A Ru dopant on an Al site in AlCu (C2/m) (4i Wyckoff site of Al, closest atom Cu at a distance of 2.50 Å, unit cell with β = 125°) was studied in r²SCAN + defect scattering theory (remark: not checked against measurements), where its orientationally averaged specific residual resistivity (dilute limit) equals 31.8 μΩ cm per at.%, its residual resistivity increase per at.% of defects along [100], dilute limit equals 40.6 μΩ cm per at.%, its dilute-limit defect resistivity per at.% for current along b equals 24.8 μΩ cm per at.% and its residual resistivity increase per at.% of defects along [001], dilute limit equals 28.5 μΩ cm per at.%.